Within r²SCAN-D4//ωB97X-D3(BJ), the gas-phase ligand exchange InCl3 + AlH3 → InHCl2 + AlH2Cl (remark: not checked against measurements) is found to have an enthalpy of reaction at 298 K of -78.8 kJ/mol.